First-principles data

We ran PBEsol on an atomically thin sheet of GaSBr (+1% in-plane biaxial strain) (remark: doubtful) and found that its mean electron mass is 0.33 electron masses. When GaLu3O6 in #8 is calculated with PBE, the mean electron mass is 0.40 electron masses.